Calculated properties

- WSi2O6 (space group No. 15): r2SCAN meta-GGA cell parameter a 9.875 Å, lattice parameter b 8.536 Å, lattice constant c 5.097 Å
- K2CuSb (space group No. 63), Sn substitutional on Sb (SnSb), on 1 of 8 sublattice sites: r2SCAN meta-GGA cell parameter a 10.60 Å, lattice parameter b 7.892 Å, lattice constant c 6.270 Å, average nearest-neighbor distance at the 2-coordinate dopant site 2.511 Å, relative change in volume per atom 0.795 %
- BaPtZn (space group No. 194): r2SCAN meta-GGA cell parameter a 4.430 Å, lattice constant c 9.204 Å
- MnBiSe2I (space group No. 12), Sb substitutional on Bi (SbBi), on 1 of 6 sublattice sites: r2SCAN meta-GGA (remark: not the ground state) cell parameter a 13.50 Å, lattice parameter b 4.105 Å, lattice constant c 10.23 Å, average nearest-neighbor distance at the 5-coordinate dopant site 2.920 Å, relative change in volume per atom -0.084 %
- MgZnSe2 (space group No. 8), biaxially strained by +0.8% in the (10-10) plane ({211} in cubic notation): DFT (PBEsol) cell parameter a 7.013 Å, lattice parameter b 4.112 Å, lattice constant c 13.75 Å
- Nb3Ru4In (space group No. 166), Zr substitutional on Nb (ZrNb) (8-fold site), on 1 of 12 sublattice sites: r2SCAN meta-GGA cell parameter a 4.480 Å, lattice constant c 22.03 Å, average nearest-neighbor distance at the 8-coordinate dopant site 2.736 Å, relative change in volume per atom 0.451 %
- 4Hb-TaSe2 (space group P63/mmc), Sc substituting for Ta (site 1 of 2), 1 in 16: r2SCAN+D3(BJ) cell parameter a 3.487 Å, lattice constant c 25.11 Å, average nearest-neighbor distance at the 6-coordinate dopant site 2.615 Å, relative change in volume per atom 0.777 %
- La2BiO2 (space group I4/mmm), Ga substituting for Bi, 1 in 5: r2SCAN meta-GGA cell parameter a 4.072 Å, lattice constant c 14.21 Å, average nearest-neighbor distance at the 20-coordinate dopant site 3.915 Å, relative change in volume per atom -0.440 %
- CoPd2Ni (space group No. 65), Zn substitutional on Ni (ZnNi), on 1 of 8 sublattice sites: DFT (PBEsol) cell parameter a 5.325 Å, lattice parameter b 7.208 Å, lattice constant c 2.655 Å, average nearest-neighbor distance at the 12-coordinate dopant site 2.645 Å, relative change in volume per atom 0.551 %
- WMoRu4Ir2 (space group Amm2): r2SCAN meta-GGA cell parameter a 4.356 Å, lattice parameter b 5.463 Å, lattice constant c 9.492 Å
- AgBC4N4 (space group No. 215), Y substitutional on Ag (YAg), on 1 of 4 sublattice sites: DFT (PBEsol) cell parameter a 5.715 Å, average nearest-neighbor distance at the 4-coordinate dopant site 2.251 Å, relative change in volume per atom 1.384 %
- B2 IrAl (space group No. 221), Sc substitutional on Ir (ScIr), x_Sc = 6.25%: r2SCAN meta-GGA cell parameter a 3.013 Å, average nearest-neighbor distance at the 8-coordinate dopant site 2.710 Å, relative change in volume per atom 1.993 %
- NiAs-type SnCu (space group P63/mmc), V substituting for Sn, 1 in 16: r2SCAN meta-GGA cell parameter a 4.125 Å, lattice constant c 4.997 Å, average nearest-neighbor distance at the 6-coordinate dopant site 2.699 Å, relative change in volume per atom -0.894 %
- Ca3Ag4Al7 (space group No. 2): r2SCAN meta-GGA cell parameter a 4.385 Å, lattice parameter b 8.310 Å, lattice constant c 8.613 Å
- BPSe4 (space group No. 16), S substitutional on Se (SSe) (site 1 of 2), on 1 of 32 sublattice sites: HSE06+D3 cell parameter a 5.631 Å, lattice parameter b 5.653 Å, lattice constant c 9.662 Å, average nearest-neighbor distance at the 2-coordinate dopant site 1.978 Å, relative change in volume per atom -0.442 %
- MgCd6Se3Te4 (space group No. 160): r2SCAN meta-GGA cell parameter a 4.500 Å, lattice constant c 76.99 Å